Task: estimate the r2SCAN result for interstitial Cl in MnFe6Co5 (space group Cmmm) (remark: with the framework broken).
Answer: interstitial chlorine binding energy -4.70 eV